First-principles data

Calculations on SrRhSn4 (Cmcm) with r2SCAN yield a calculated density of 7.37 g/cm3, an energy relative to competing phases of 31 meV/atom, an E_coh per atom of 3.82 eV/atom and a N(E_F) of 0.41 per eV per atom.
With r2SCAN+U, we obtain for tungsten(VI) oxide (P4_12_12) a calculated density of 5.69 g/cm3 and an energy relative to competing phases of 33 meV/atom. Measurements on WO3 (P21/c) find a density of 7.16 g/cm³.
With r2SCAN+rVV10, we obtain for Tl4MgTe3 (I4/mcm) a calculated density of 8.37 g/cm3, an energy relative to competing phases of 64 meV/atom, an E_coh per atom of 2.79 eV/atom and a N(E_F) of 0.01 per eV per atom.
With r2SCAN+U, we obtain for Cr8PaSn8As7O48 (Cmm2) a calculated density of 6.28 g/cm3 and an energy relative to competing phases of 48 meV/atom.
Calculations on CoCu4Ge (P2_1/m) with r2SCAN yield a calculated density of 9.05 g/cm3, an energy relative to competing phases of 94 meV/atom, an E_coh per atom of 3.97 eV/atom and a N(E_F) of 0.40 per eV per atom.
Calculations on BaZn3Al2 (Pnma) with LDA yield a calculated density of 5.56 g/cm3, an energy relative to competing phases of 32 meV/atom and a N(E_F) of 0.30 per eV per atom.
Calculations on ZnAl2Te4 (I-4) with r2SCAN+rVV10 yield a calculated density of 4.88 g/cm3, an energy relative to competing phases of -23 meV/atom and an E_coh per atom of 3.28 eV/atom. When ZnAl2Te4 (I-4) is measured, the density is 4.91 g/cm³ (chalcopyrite type, experimental density).
Calculations on Na4GeNb2TeO12 (C2) with r2SCAN yield a calculated density of 4.19 g/cm3 and an E_coh per atom of 4.99 eV/atom.
With r2SCAN, we obtain for GaAl2GeSiAs3 (R3m) a calculated density of 4.15 g/cm3, an energy relative to competing phases of 22 meV/atom and an E_coh per atom of 3.80 eV/atom.
With r2SCAN+rVV10, we obtain for Mg3In4 (I4/mmm) a calculated density of 5.52 g/cm3, an energy relative to competing phases of 11 meV/atom, an E_coh per atom of 2.40 eV/atom and a N(E_F) of 0.38 per eV per atom.
Calculations on Ba2Th3As3S2 (I4/mmm) with r2SCAN+rVV10 yield a calculated density of 7.33 g/cm3, an energy relative to competing phases of 67 meV/atom, an E_coh per atom of 5.76 eV/atom and a N(E_F) of 0.40 per eV per atom.
With r2SCAN, we obtain for Pt2AlSi (Pmn2_1) a calculated density of 12.12 g/cm3, an energy relative to competing phases of 13 meV/atom, an E_coh per atom of 5.81 eV/atom and a N(E_F) of 0.18 per eV per atom.